With r2SCAN+rVV10, we obtain for monoclinic Y$_{2}$GeTe$_{4}$ (C2/m) a frequency of the highest phonon mode of 199 cm^-1, a maximum longitudinal phonon frequency at the Gamma point of 199 cm^-1, a ⟨ω$_{ph}$⟩ of 103 cm^-1, a Debye temperature from the mean phonon frequency of 198 K, a maximum phonon gap width Δω$_{max}$ of 0 cm^-1 and a ZPVE of 19.2 meV per atom.

With r2SCAN+rVV10, we obtain for Ag2MgSnTe4 (I-42m) a frequency of the highest phonon mode of 260 cm^-1, a maximum longitudinal phonon frequency at the Gamma point of 260 cm^-1, a ⟨ω$_{ph}$⟩ of 115 cm^-1, a Debye temperature from the mean phonon frequency of 220 K, a maximum phonon gap width Δω$_{max}$ of 43 cm^-1 and a ZPVE of 21.3 meV per atom.

With DFT-r2SCAN, we obtain for monoclinic Ru(TeO$_{3}$)$_{2}$ (P2$_{1}$/c) a frequency of the highest phonon mode of 746 cm^-1, a ⟨ω$_{ph}$⟩ of 360 cm^-1, a Debye temperature from the mean phonon frequency of 691 K, a maximum phonon gap width Δω$_{max}$ of 88 cm^-1, a ZPVE of 67.0 meV per atom and a specific heat at constant volume at 298 K of 0.374 J g⁻¹ K⁻¹.

With DFT-r2SCAN, we obtain for monoclinic CsLuW$_{2}$O$_{8}$ (P2/c) a frequency of the highest phonon mode of 981 cm^-1, a ⟨ω$_{ph}$⟩ of 358 cm^-1, a Debye temperature from the mean phonon frequency of 688 K, a maximum phonon gap width Δω$_{max}$ of 74 cm^-1, a ZPVE of 66.7 meV per atom and a specific heat at constant volume at 298 K of 0.282 J g⁻¹ K⁻¹.

Calculations on perovskite LaTmO$_{3}$ with DFT-r2SCAN yield a frequency of the highest phonon mode of 636 cm^-1, a ⟨ω$_{ph}$⟩ of 275 cm^-1, a Debye temperature from the mean phonon frequency of 528 K, a maximum phonon gap width Δω$_{max}$ of 54 cm^-1, a ZPVE of 51.2 meV per atom and a specific heat at constant volume at 298 K of 0.294 J g⁻¹ K⁻¹.

With r2SCAN+rVV10, we obtain for orthorhombic CuInTe$_{2}$ (Pmn2$_{1}$) (remark: may be too low, without LO-TO splitting) a frequency of the highest phonon mode of 194 cm^-1.

Calculations on K3OCl (Pnma) with r2SCAN+rVV10 yield a frequency of the highest phonon mode of 350 cm^-1, a maximum longitudinal phonon frequency at the Gamma point of 350 cm^-1, a ⟨ω$_{ph}$⟩ of 142 cm^-1, a Debye temperature from the mean phonon frequency of 273 K, a maximum phonon gap width Δω$_{max}$ of 32 cm^-1 and a ZPVE of 26.5 meV per atom.

Calculations on titanite-type CaGe$_{2}$O$_{5}$ (C2/c) with DFT-r2SCAN yield a frequency of the highest phonon mode of 882 cm^-1, a ⟨ω$_{ph}$⟩ of 402 cm^-1, a Debye temperature from the mean phonon frequency of 771 K, a maximum phonon gap width Δω$_{max}$ of 53 cm^-1, a ZPVE of 74.7 meV per atom and a specific heat at constant volume at 298 K of 0.546 J g⁻¹ K⁻¹.